First-principles data

Within DFT-r2SCAN, NiAs-type ScTe (remark: doubtful) is found to have an average electron speed at the Fermi level of 2.994 10⁵ m/s.

IrRu (Pmmn, No. 59) was studied in r2SCAN+rVV10 (remark: doubtful), where its average electron speed at the Fermi level equals 6.124 10⁵ m/s.

Within DFT (LDA), Ca2AgIn (P4/mmm, No. 123) (remark: doubtful) is found to have an average electron speed at the Fermi level of 4.865 10⁵ m/s.

CuAg (P4/nmm, No. 129) was studied in DFT-r2SCAN (remark: doubtful), where its average electron speed at the Fermi level equals 11.18 10⁵ m/s.

Sn2SiC (P3m1, No. 156) (uniaxial [0001] strain of -1%) was studied in DFT-PBEsol (remark: doubtful), where its average electron speed at the Fermi level equals 3.641 10⁵ m/s.

Within DFT-r2SCAN, LaAlSn (P-6m2, No. 187) (remark: doubtful) is found to have an average electron speed at the Fermi level of 3.334 10⁵ m/s.

NbW3 (Immm, No. 71) was studied in mBEEF (remark: doubtful), where its average electron speed at the Fermi level equals 8.166 10⁵ m/s.

La2Ag (I4/mmm, No. 139) was studied in WC, where its average electron speed at the Fermi level equals 2.739 10⁵ m/s.

Within SOGGA11, ZrAuCuAl (F-43m, No. 216) (at the lattice parameters of ZrNiCuAl) (remark: doubtful) is found to have an average electron speed at the Fermi level of 6.312 10⁵ m/s.

LuIn2Al (P4/mmm, No. 123) was studied in DFT-r2SCAN (remark: doubtful), where its average electron speed at the Fermi level equals 6.960 10⁵ m/s.

BaCu3 (R-3m, No. 166) (at the lattice parameters of BaPt3) was studied in HSEsol (remark: doubtful), where its average electron speed at the Fermi level equals 6.549 10⁵ m/s.

ZnRh2In (Fm-3m, No. 225) was studied in DFT-r2SCAN (remark: doubtful), where its average electron speed at the Fermi level equals 7.047 10⁵ m/s.

Y2RuZn (P4/mmm) was studied in DFT (LDA) (remark: doubtful), where its average electron speed at the Fermi level equals 4.708 10⁵ m/s.

BaCaPdGa (R3m, No. 160) was studied in DFT-r2SCAN (remark: doubtful), where its average electron speed at the Fermi level equals 3.023 10⁵ m/s.

Within r2SCAN-L, AgAl (I4_1/amd, No. 141) (at the lattice parameters of AgIn) (remark: doubtful) is found to have an average electron speed at the Fermi level of 9.732 10⁵ m/s.

Within vdW-DF-C09, LaAl2Sb (P4/mmm, No. 123) (remark: doubtful) is found to have an average electron speed at the Fermi level of 5.972 10⁵ m/s.

AuPd (I41/amd) (on the lattice of PtPd) was studied in WC (remark: doubtful), where its average electron speed at the Fermi level equals 3.592 10⁵ m/s.

V2MoFe (Fm-3m, No. 225) (at the lattice parameters of V2CrFe) was studied in DFT-r2SCAN (remark: doubtful), where its average electron speed at the Fermi level equals 2.887 10⁵ m/s.

MgZr2Ga (P4/mmm, No. 123) was studied in DFT (LDA) (remark: doubtful), where its average electron speed at the Fermi level equals 3.490 10⁵ m/s.

Within DFT-PBEsol, NiPdAgIn (Pmmm) (remark: doubtful) is found to have an average electron speed at the Fermi level of 4.816 10⁵ m/s.

TaSb2 (I4/mmm, No. 139) (at the lattice parameters of HfSb2) was studied in DFT-r2SCAN (remark: doubtful), where its average electron speed at the Fermi level equals 7.490 10⁵ m/s.

TiPd (P4/nmm) was studied in DFT-HSE06 (remark: doubtful), where its average electron speed at the Fermi level equals 2.948 10⁵ m/s.

Within AM05, AuSn2In (I4/mmm, No. 139) (at the lattice parameters of AuAg2In) (remark: doubtful) is found to have an average electron speed at the Fermi level of 13.98 10⁵ m/s.

CaSi2 (P6/mmm, No. 191) (at the lattice parameters of BaSi2) was studied in DFT-PBEsol (remark: doubtful), where its average electron speed at the Fermi level equals 7.495 10⁵ m/s.